DFT results

At the HISS+SOC level, Ge1 Ni1 Zr1 in #189 shows a calculated bandgap energy of 0.00 eV.

According to DFT (PBEsol), Li1 O6 Pb1 Sc1 Sn1 in #146 has a mean high-frequency relative permittivity of 5.381, a long-wavelength index of refraction (isotropic average) of 2.320 and an optical anisotropy Δn (n_e − n_o) of 0.037.

According to HSE12s, In7 Sn2 in #162 ((11-20) plane strained biaxially by -0.8%) has a calculated bandgap energy of 0.00 eV.

At the DFT (PBEsol) level, H6 Li1 Na1 O6 Pt1 in #143 (remark: doubtful: it includes the strain energy of another functional's geometry) shows a formation energy from the elements of -1.17 eV per atom.

According to HSE06 hybrid DFT, Al8 Co1 Sc2 in #123 has a calculated bandgap energy of 0.00 eV.

According to r2SCAN meta-GGA, Ag2 Au4 Cd1 Zn1 in #139 (ε = +3% along [110], all other strain components zero) has a softest optical mode frequency at q = 0 (negative if unstable) of 43.58 cm-1.

According to PET-OMat-S (machine-learned potential), Cd5 S1 Se2 Te2 in #160 has a V/N of 25.1 Å3/atom.

At the r²SCAN+D3(BJ) level, Si1 Te2 in #72 ((001) plane strained biaxially by -1.5%) shows a V/N of 33.7 Å3/atom.